- RuCuAl2 (P4/mmm): PBE (remark: doubtful: it includes the strain energy of another functional's geometry) energy of formation -0.50 eV per atom
- rhombohedral BiNbLi2O6 (No. 146): PBEsol energy of formation -1.88 eV per atom
- hexagonal ZnHgK2As2 (No. 187): PET-OMat-S (machine-learned potential) energy of formation -0.38 eV per atom
- monoclinic Al2Se3 (No. 9): PBEsol energy of formation -0.81 eV per atom [measured: formation enthalpy -566.9 kJ/mol (monoclinic, 298.15 K)]
- NiCu3 (I4/mmm): PBEsol energy of formation 0.01 eV per atom
- orthorhombic ordered Hf0.25Zr0.75S2 (No. 38): SevenNet-0 (machine-learned potential) energy of formation -1.39 eV per atom
- hexagonal ordered MoS0.5Se1.5 (No. 187): PET-OMAD-S (machine-learned potential) (remark: doubtful: it includes the strain energy of another functional's geometry) energy of formation -0.77 eV per atom
- Si3GeO8 (C2/m): PBE+rVV10L energy of formation -2.46 eV per atom